DFT results

* single Co adatom on β-Si3N4(10-10) with 4.5 NH2 and 4.5 NH per nm², no reaction with the surface: r2SCAN+rVV10 (remark: this method missed its lab check; may include a change of the surface itself) binding energy against the free atom (positive if bound) 1.38 eV
* Pt at the Mo/β-Si3N4 coincidence phase boundary, (110) plane of Mo against (0001) plane of β-Si3N4, one solute per 1.05 nm² of interface, lattice-matched at 15:2 surface cells with a 19.5° twist, mismatch strain of 3.6% and 1.5% taken up by Si3N4: GGA-PBEsol (remark: not checked against measurements; an idealized interface, with no sites tried inside the Si3N4) segregation energy from a substitutional site in bulk Mo (negative if bound) (most stable site) -1.80 eV
* orthorhombic Sb2Se3 (Pnma), B on Se's site, on the 4c site with 5 Sb neighbours at a mean 3.00 Å: r2SCAN+rVV10 with HSE06 band edges (remark: an unsure finite-size correction) transition level above valence band (+5/+3) 0.32 eV, transition level below conduction band (+5/+3) 1.09 eV
* zinc-blende InP (F-43m), Be migration by the interstitial mechanism, path: the lowest for long-range travel, charge +2: GGA-PBEsol migration barrier 0.93 eV
* amorphous Ga-Zn oxide (Ga:Zn = 5:1), O atom (bonded to 3 Ga; 2.24 Å from the defect) at interstitial H (charge -1; as H on metal; nearest metals Ga at 1.7 Å, Ga at 1.9 Å, Ga at 2.7 Å, Ga at 3.3 Å and Ga at 3.4 Å): r²SCAN (remark: such values missed their lab check; a learned potential made the glass; usually not the lowest form at this charge) quadrupole coupling C_Q of ¹⁷O 5.64 MHz, field-gradient asymmetry η 0.23
* transition state of the gas-phase ligand exchange Ru(acac)2(CO)2 + BH3 → RuH(acac)(CO)2 + BH2OC(CH3)(CHC(CH3)(O)), singlet path, step 2 of 2; acac: acetylacetonate: ωB97X-D3(BJ) Ru-O distance (bond that the reaction breaks) 2.17 Å, Ru-O Mayer bond order (bond that the reaction breaks) 0.20, B-H distance (bond that the reaction breaks) 2.12 Å, B-H Mayer bond order (bond that the reaction breaks) 0.12, Ru-H distance (bond that the reaction forms) 1.59 Å, Ru-H Mayer bond order (bond that the reaction forms) 0.81
* additional He atom in a-Ti35Si22N43, in one cell, at the most stable site, with nearby atoms N 2.62, N 2.73, Si 2.91, Ti 3.01, Ti 3.07, Ti 3.52, Ti 3.65 Å away, without zero-point energy: r²SCAN (remark: not checked against measurements; a lowest site has an imaginary mode, so a lower one may exist; a learned potential made the glass) solution energy at the most stable site (per atom, from He gas) 0.16 eV
* tetragonal NbAs (niobium arsenide) (No. 109), unsupported (112) film with a thickness of 0.68 nm, made, 6-atomic-layer slab with inequivalent surfaces, ordered N overlayer adsorbed on the Nb-terminated top at a coverage of 3.2 atoms nm⁻², current in the [1-10] direction at 300 K, from atomic-sphere projections: r²SCAN (remark: magnetic here, unlike the bulk, perhaps spuriously; functionals differ widely on its moments; very sensitive to the Fermi level) share of the ballistic conductance (on the adsorbed N) 1.7 %, share of the ballistic conductance (layer 1 from the top, Nb) 26.1 %, share of the ballistic conductance (layer 2 from the top, As) 4.0 %, share of the ballistic conductance (layer 3 from the top, Nb) 25.7 %, share of the ballistic conductance (layer 4 from the top, As) 2.8 %, share of the ballistic conductance (layer 5 from the top, Nb) 35.6 %
* Ta at the Σ5 (001) twist grain boundary in fcc Cu, solute swapped for a Cu atom 2.8 Å from the plane of the boundary, one per 0.64 nm² of boundary area: r²SCAN (remark: this method missed its lab check) segregation energy from a substitutional site in bulk Cu (negative if bound) -0.18 eV
* wurtzite GaN (P63mc), Fe on Ga's site next to interstitial Be, charge 0, Cs symmetry: r²SCAN mean distance from Be to 2 N neighbours (for the defect's Be) 1.612 Å, net spin moment 3 μB
* bare Co(0001), etch step CF4(g) → CF3 (near the surface, with no covalent bond to it) + F (on 3 Co) (CF4 breaking its C-F bond), 0.84 nm² cell: r2SCAN+rVV10 F-C distance at the transition state (a bond that the reaction breaks) 1.89 Å, lower bound on the transition state's imaginary frequency 431 cm-1
* A-type lanthanum oxide, titanium-on-lanthanum substitution (Ti_{La}), charge 0, spin 1/2, about Cs symmetry, nucleus: La with 7 O at 2.34 to 2.73 Å, 3.42 Å from the atom with the most spin, mean of 2 alike: r2SCAN on HSE06 geometries net spin on the atom (in its Voronoi cell) 0.003 electrons